Computed values

| crystal | space group | system | theory | electronic density of states near the Fermi level (within about 0.4 eV) [states/eV per atom] |
|---|---|---|---|---|
| Ti2HfCN2 | I4/mmm | Se substituting for C, 1 in 5 | GGA-PBE | 0.373 |